DFT results

CaYCo4Ge4 (P4/mmm); DFT-r2SCAN; λ at the reflectance dip: 550 nm; reflectivity at the dip: 41 %
BiHfTaO6 (P-31c); DFT-r2SCAN; average volume per atom: 13.7 A^3/atom
LiAgHgI4 (I-4); DFT-HSE06; calculated band gap: 2.64 eV
LaGa3Ge (Cmcm); DFT-r2SCAN; spectral width of the hyperbolic regime: 0.00 eV; mean imaginary part of the interband dielectric function from 800 to 2500 nm: 41
NaGaHfBr6 (P-31c); r2SCAN+rVV10; first-neighbor distance r(Hf–Br): 2.62 Å; first-neighbor distance r(Na–Br): 2.90 Å; first-neighbor distance r(Ga–Br): 3.07 Å
La2NiGaO6 (C2/m); r2SCAN+U shifted to the HSE06 gap; n(589 nm) at 61° from c: 2.84; index of refraction for b-polarized light (589 nm): 2.89; principal refractive index at 589 nm (27° from a): 3.32
Au8Ga (Immm); DFT-r2SCAN; ħω_p: 6.83 eV; square root of the mean-square Fermi velocity: 10.1 ×10⁵ m/s; product of resistivity and mean free path: 11.1 ×10⁻¹⁶ Ω m²; lowest free-carrier plasma energy: 6.61 eV; ħω_p (max): 7.14 eV; ρ0λ along the best axis: 10.1 ×10⁻¹⁶ Ω m²
C9H11Cl3N6Pt (P2_1/m); r2SCAN+rVV10; ΔEf: -0.10 eV atom⁻¹
EuCrH5 (Pnma); DFT-r2SCAN; net magnetization: 0.58 μB/atom
Sc4RuPd (P4/mmm); DFT-r2SCAN; average Bader volume per Sc atom: 14.8 Å3; average Bader volume per Ru atom: 29.8 Å3; average Bader volume per Pd atom: 29.4 Å3
Zr3SiO8 (I-42m); DFT-r2SCAN; density-of-states mass of conduction electrons: 3.5 m0; conduction band effective density of states Nc at 300 K: 1.6e+20 cm⁻³; gap to the next-higher conduction band: 0.00 eV; valence-band hole effective mass: 2.8 m0; valence band DOS mass: 4.8 m0; effective density of states in the valence band at 300 K: 2.6e+20 cm⁻³
Y6RuO12 (R-3); DFT-r2SCAN; C11: 233 GPa; C12: 130 GPa; C13: 98.3 GPa; C33: 258 GPa; C44: 72.9 GPa; C14: -10.4 GPa